Computed values

Within r²SCAN, Cr1 S4 Sn1 Zn1 (Imma, #74) is found to have a stiffness matrix element C11 of 118 GPa, a stiffness matrix element C12 of 36.8 GPa, a stiffness matrix element C13 of 57.9 GPa, a stiffness matrix element C22 of 129 GPa, a stiffness matrix element C23 of 67.7 GPa and a stiffness matrix element C33 of 117 GPa.
Within r²SCAN, V4 Zn5 (I4/mmm, #139) is found to have a stiffness matrix element C11 of 181 GPa, a stiffness matrix element C12 of 81.8 GPa, a stiffness matrix element C13 of 90.6 GPa, a stiffness matrix element C33 of 142 GPa, a stiffness matrix element C44 of 93.8 GPa and a stiffness matrix element C66 of 54.1 GPa.